transition-state theory on RPBE//r2SCAN+rVV10 predicts that the reaction GeH4(g) → GeH3* + H* (dissociative adsorption) at two neighbouring rebonded atoms at a step's foot (bare Si and bare Si) on clean Si(001)-2×1 with rebonded SB steps (4.73 nm² cell) (remark: r2SCAN+rVV10 missed its lab check on barriers; the steps were kept buckled, though a level form with spins is lower in some methods) has a log10 of the rate in s⁻¹ per unoccupied site for gas-phase reactant at 1 Torr crossing the barrier at 400 °C of 1.8, a log10 of the rate in s⁻¹ per unoccupied site for gas-phase reactant at 1 Torr crossing the barrier at 600 °C of 2.0, a log10 of the rate in s⁻¹ per unoccupied site for gas-phase reactant at 1 Torr crossing the barrier at 800 °C of 2.2 and a log10 of the rate in s⁻¹ per unoccupied site for gas-phase reactant at 1 Torr crossing the barrier at 1000 °C of 2.4.